DFT results

DFT (r2SCAN) gives NiMgY [Cmcm, no. 63] a bulk modulus of 60 GPa.
DFT (r2SCAN) gives Ti2Ta4Al7 [R-3m] (remark: the magnetic order is undecided) a largest atomic moment of 0.40 μB, a magnetisation of 0.06 T, a size of the spin polarisation at Fermi level of 1 % and a lead of parallel spins over the best other order of 3 meV per magnetic atom.
the study of a defect (r2SCAN+rVV10, against HSE06's band edges) predicts that interstitial Mg in Ag2In2Te3Se [C2] has a defect's formation energy in mid-gap, under the growth that favours it of 2.05 eV and an interstitial's formation energy in mid-gap, from its element of -0.36 eV.
the study of a defect (r2SCAN, against HSE06's band edges) predicts that Na in an interstitial position (Na_i) in SnHgCuAgTe4 [I-4, no. 82] has a defect's formation energy in mid-gap, under the growth that favours it of 0.52 eV and an interstitial's formation energy in mid-gap, from its element of -1.19 eV.
the study of a defect (r2SCAN+rVV10, against HSE06's band edges) predicts that a P atom occupying a Se lattice site (P_Se) in Sb16Se21S3 [P-1, no. 2] has a defect's formation energy in mid-gap, under the growth that favours it of 0.62 eV.
DFT (r2SCAN) predicts that the (001) surface of Li2CaSnO4 [I-42m] (remark: may be polar) has a surface energy of 1.90 J/m².
DFT (r2SCAN) predicts that γ-AlTi [P4/mmm, no. 123] has a shear modulus of 77 GPa and a Young's modulus of 189 GPa. Experimentally, AlTi (L1_0, P4/mmm) has a Young's modulus of 173 GPa (298 K). Experimentally, AlTi (γ, P4/mmm) has a shear modulus of 75.7 GPa (298 K).
r2SCAN+rVV10 predicts that MnNaCl4 [C2/c, no. 15] has a bulk modulus of 17 GPa.
DFT (r2SCAN) gives a neutral missing Cu atom (v_Cu) in GaCd2CuSe4 [Pmn2_1, no. 31] (Cu-rich limit) a defect formation energy of 0.50 eV.
DFT (r2SCAN) predicts that the In2Ba2O5 (100) surface [P2_1/c, no. 14] has a surface energy of 0.40 J/m².
r2SCAN+rVV10 predicts that the (010) surface of Cs2SnSe3 [C2/m] has a surface energy of 0.20 J/m².
hybrid DFT (HSE06) predicts that Hg3TeS2 [Cc, no. 9] has a calculated least direct gap of 0.12 eV.
hybrid DFT (HSE06) gives cubic Ta2CaO6 a calculated least direct gap of 4.02 eV and a calculated band gap with spin-orbit coupling of 3.90 eV. In the lab, Ta2CaO6 (phase not stated) shows a band gap of 4.0 eV.
DFT (r2SCAN) gives the Sn5S6 (110) surface [C2/m, no. 12] an adsorption energy of whole H2O in r2SCAN of -0.35 eV.
DFT (r2SCAN) gives SnNiCoSc [F-43m, no. 216] a volume of 15.2 Å³ per atom.
DFT (r2SCAN) gives PbBa2O3 [P2_1/c, no. 14] a density of 6.97 g/cm³, an energy above competing phases of 4 meV/atom and a cohesive energy of 4.86 eV/atom.